First-principles data

Task: estimate the DFT (PBEsol) result for a gold substitutional on germanium (Au_Ge) in tetragonal FeGe2 in I4/mcm (on 1 of 16 sublattice sites) (remark: doubtful).
Answer: net spin moment of the cell 9.431 μB

Q: What does r2SCAN meta-GGA give for neutral antisite platinum on the hafnium sublattice (Pt_Hf) (site 1 of 2) in tetragonal Pt12FeHf3 in P4/mmm (supercell of 32 atoms) (remark: doubtful)?
A: The net spin moment of the cell is 10.8 μB.

Q: What does r2SCAN meta-GGA give for an antimony substitutional on selenium (Sb_Se) in rhombohedral CsHSe in R3m (on 1 of 16 sublattice sites)?
A: The net spin moment of the cell is 1 μB.

Task: estimate the rVV10 result for a bromine substitutional on selenium (Br_Se) (site 1 of 4) in triclinic GaIn7Se4S4 in P1 (on 1 of 8 sublattice sites) (remark: doubtful: the moment doesn't fit the electron count, so bands are partly filled on this k-mesh).
Answer: net spin moment of the cell 0.556 μB and largest spin moment on one atom 0.066 μB

Task: estimate the r2SCAN+rVV10 result for a boron substitutional on oxygen (B_O) (site 1 of 2) in rhombohedral Ni4CaO8 in R-3m (on 1 of 16 sublattice sites).
Answer: net spin moment of the cell 9 μB and largest spin moment on one atom 1.659 μB

Q: What does DFT (PBEsol) give for a gallium substitutional on cadmium (Ga_Cd) in cubic ordered Mg0.25Cd0.75Te in P-43m (on 1 of 12 sublattice sites) (remark: doubtful)?
A: The net spin moment of the cell is 0.500 μB and the largest spin moment on one atom is 0.113 μB.

Q: What does r2SCAN meta-GGA give for a neutral H interstitial in CsNaPbF6 in P312 (27-atom cell)?
A: The net spin moment of the cell is 1 μB and the largest spin moment on one atom is 0.176 μB.

Q: What does SOGGA give for the neutral calcium self-interstitial (Ca_i) in rhombohedral CaSrNI in R3m (supercell of 28 atoms)?
A: The net spin moment of the cell is 1.927 μB and the largest spin moment on one atom is 0.217 μB.

Task: estimate the SOGGA11 result for Cu substituting for Co in ScCo4Al in F-43m (1 in 16) (remark: doubtful).
Answer: net spin moment of the cell 9.785 μB

Q: What does r2SCAN+D3(BJ) give for a bismuth substitutional on tellurium (Bi_Te) (6-fold site) in orthorhombic K2Te3 in Pnma (on 1 of 24 sublattice sites)?
A: The net spin moment of the cell is 1 μB and the largest spin moment on one atom is 0.330 μB.

Q: What does DFT-LDA give for Pd substituting for In in delafossite AgInO2 in R-3m (1 in 7)?
A: The net spin moment of the cell is 0.926 μB and the largest spin moment on one atom is 0.433 μB.

Task: estimate the r2SCAN meta-GGA result for the neutral indium vacancy (V_In) in a sheet of InSiTe3 (supercell of 30 atoms) (remark: doubtful: the moment doesn't fit the electron count, so bands are partly filled on this k-mesh).
Answer: net spin moment of the cell 2.016 μB and largest spin moment on one atom 0.154 μB